Compound  Space group  System  Functional  Remark  Result
δ-Al3Ni2  P-3m1  Pt substituting for Al (6-fold site), 1 in 18  PET-OMat-S (machine-learned potential)  -  ΔE_sub 0.95 eV
K2CdGeSeS3  Cm  -  r2SCAN meta-GGA  -  hole effective mass (harmonic mean over directions) 0.894 m0; excess enthalpy over a mechanical mixture of I-42m K2CdGeSe4 and I-42m K2CdGeS4 3.806 meV atom⁻¹
A-site-ordered perovskite V4Cu3AgO12  -  neutral vanadium on the Cu site, supercell size: 40 atoms  DFT (PBEsol)  -  electronic density of states near the Fermi level (within about 0.4 eV) 0.384 states/eV per atom; electron spin polarization in an energy window around EF 42.44 %; net spin magnetisation per cell 3.978 μ_B; largest local magnetic moment (spin contribution) 0.676 μ_B
Ba2CaS3  Immm  -  DFT-LDA  doubtful: it includes the strain energy of another functional's geometry  heat of formation -2.19 eV/atom
CoFe2Mn6  Immm  -  DFT (PBEsol)  -  cell volume per atom 10.7 A^3/atom
GaSF  Pnnm  isolated sheet, number of layers: 1  DFT-LDA  -  CBM depth below vacuum 5.09 eV
AlPd2Sc4  R-3m  -  PET-OMat-S (machine-learned potential)  -  lowest zone-centre optic mode frequency (negative when imaginary) 77.90 cm⁻¹
Ge4SiC  I-4m2  -  DFT (PBEsol)  -  electronic density of states near the Fermi level (within about 0.4 eV) 0.121 states/eV per atom
GeSi7  Pmn21  Si_i⁰, 32-atom supercell, Si-rich conditions  HSE06 hybrid DFT  doubtful: it includes the strain energy of another functional's geometry  E_form 4.17 eV
Al3In4Sb7  Cm  Bi_Sb (site 5 of 7), site fraction 1/21  r2SCAN meta-GGA  -  cell length a 19.72 Å; unit-cell parameter b 4.524 Å; lattice constant c 11.07 Å; average of the 4 shortest interatomic distances from the doping site 2.868 Å; relative change in volume per atom 0.396 %
Ti5Ge3  P63/mcm  Cu_Ti (15-fold site), site fraction 1/20  DFT (PBEsol)  -  electronic density of states near the Fermi level (within about 0.4 eV) 0.715 states/eV per atom
Ca4SeTe3  Cmmm  -  DFT (PBEsol)  -  K0 43 GPa